Simulation summary

According to ωB97M-V/SMD//B3LYP-D4 with 12 explicit outer waters, the aqueous equilibrium C6H7NO6²⁻ ⇌ C6H6NO6³⁻ + H⁺ (ligand, in any protonation state: nitrilotriacetate) (remark: the method's mean absolute error on like measurements is 1.1 log units) has an acid dissociation exponent at 25 °C of 12.4 and a ΔG°_rxn(25 °C) of 70.8 kJ mol⁻¹.
According to harmonic transition-state theory on r2SCAN+rVV10//rev-vdW-DF2, the surface reaction Ta(CH3O)2(NH)(ads) → Ta(CH3OH)(CH3O)N(ads) on N-terminated ε-TaN(10-11) (remark: the same calculation in rev-vdW-DF2 missed its lab check on barriers) has a log10 of the forward rate constant in s⁻¹ at 200 °C of -7.3, a log10 of the forward rate constant in s⁻¹ at 300 °C of -3.8, a log10 of the forward rate constant in s⁻¹ at 400 °C of -1.4 and a log10 kr (s⁻¹) for the reverse reaction at 300 °C of 8.8.
At the r²SCAN level, an H atom (neighbours Ga at 1.66 Å (which has 3 O), Zn at 1.70 Å (3 O); nearest O at 2.67 and 2.81 Å) at an O vacancy holding one H (charge 0; as H on metal; the missing O was bonded to 1 Ga and 2 Zn; nearest metals Ga at 1.8 Å, Zn at 2.1 Å, Zn at 2.7 Å, Zn at 2.8 Å and Zn at 3.7 Å) in amorphous In-Ga-Zn-O (In:Ga:Zn = 1:1:2) (remark: a learned potential made the glass; it may ionize in a larger cell; this form is never the stable one in HSE06) shows a spin-up minus spin-down s-electron count in the atomic PAW sphere of 0.004 electrons.
According to GGA-PBEsol, a Ti vacancy in a stack of monoclinic HfO2(001) between Ti3AlC(001) electrodes (4.1 Å inside the electrode from interface 1, at a site bonded to 4 Al + 2 C, 7.5×10¹³ per cm²) (remark: one site in one model; not checked against measurements) has a formation energy at the electrode's Fermi level (against hcp Ti) of 3.57 eV.
At the ωB97M-V/SMD//B3LYP-D4 with 12 explicit outer waters level, [Sr(C3H2O4)(H2O)6] in aqueous solution (square antiprismatic, singlet, ligand bound by 2 carboxyl O; ligand, in any protonation state: malonate) shows a combined IAO charge of all outer-sphere H2O molecules of 0.00 e.
At the r2SCAN ΔSCF level, an In atom (neighbours O at 2.08, 2.08, 2.15, 2.21 and 2.31 Å; nearest metal In at 3.00 Å) in InGaZnO4 in a low-density amorphous state at 5.24 g/cm³ (pristine, quenched model 6) (remark: not checked against measurements; a learned potential made the glass) shows an In 3d core-level binding energy shift relative to the In average in the defect-free film of 0.11 eV.
According to ωB97M-V/C-PCM//B3LYP-D4, the aqueous reaction in which water, with the aid of HF, breaks the Si-F bond on post-halogen-etch silicon (modeled as the cluster SiH2(SiH3)-F) (associative pathway, 3 additional explicit waters, etchant concentration 1 mol/L) (remark: this method missed its lab check) has a G(reactant complex) − G(separated reactants) at 25 °C of 29.7 kJ mol⁻¹, a ΔG(INT) vs. separated reactants (adduct, 25 °C) of 35.5 kJ mol⁻¹, a ΔG(separated reactants → TS2) for Si–F bond cleavage with 2 transfers of H at 25 °C of 67.3 kJ mol⁻¹ and a ΔG of the product complex vs. separated reactants (25 °C) of 51.8 kJ mol⁻¹.
At the LAK on r2SCAN geometries level, an O atom (neighbours Zn at 1.92 Å (which has 3 O), Zn at 1.97 Å (4 O), Zn at 2.13 Å (4 O), Zn at 2.18 Å (5 O); 2.4 Å from the defect) at an O vacancy (charge +1; the missing O was bonded to 1 Ga and 2 Zn; nearest metals Ga at 1.8 Å, Zn at 1.8 Å, Zn at 1.8 Å, Zn at 3.1 Å and Zn at 3.4 Å) in amorphous GaZnO_x (Ga/Zn = 1/5) (remark: a learned potential made the glass; this form is never the stable one in HSE06) shows a spin-up minus spin-down s-electron count in the atomic PAW sphere of 0.006 electrons and an on-site p spin magnetisation within the PAW radius of 0.057 electrons.
According to scalar-relativistic r2SCAN, the Na–Ir pair (neutral atoms, isolated) (lowest state found, a positive value means Ir is the positive end of the dipole) has a dipole moment at a separation of 1.2 Å of -3.78 D, a dipole moment at a separation of 1.3 Å of -3.59 D, a dipole moment at a separation of 1.4 Å of -3.58 D, a dipole moment at a separation of 1.5 Å of -3.68 D, a dipole moment at a separation of 1.6 Å of -4.88 D and a dipole moment at a separation of 1.8 Å of -4.84 D.
At the r2SCAN-D4//rev-vdW-DF2 level, the sublimation Al2(C7H16NO2)2(Me)4(s) → Al2(C7H16NO2)2(Me)4(g) (C7H16NO2 has SMILES COCCNCC(C)(C)[O-]) (P-1 phase, molecular solid, 2 formula units in each primitive cell) (remark: the same calculation in rev-vdW-DF2 missed its lab check on differences between like compounds) shows a static-lattice sublimation energy of 135.3 kJ mol⁻¹, a ΔH_subl at 298 K (est., static energy less 2RT) of 130.3 kJ mol⁻¹ and a D4 dispersion correction to the static sublimation energy of 86.4 kJ mol⁻¹.
At the r2SCAN+rVV10 level, initially bare α-Al2O3(0001), after adsorbing 10.2 HCl per nm² (1.37 nm² cell) (remark: a rebuilt layer, which a real surface needn't reach; from a provisional projection) shows an average Cl–Al ICOHP of added Cl bonded to 1 Al of -6.97 eV and an ICOBI bond index of the Cl–Al bonds, averaged over added Cl with Al coordination number 1 of 0.83.
At the HSE06+rVV10 on r2SCAN+rVV10 geometries level, one Li atom on free-standing pristine hexagonal bilayer SiO2 (where it lands, in a periodic sheet of 84 atoms) shows an absolute HOMO level on the vacuum scale, atom side of -2.64 eV and a LUMO energy referenced to vacuum at the atom-bearing face of -2.15 eV.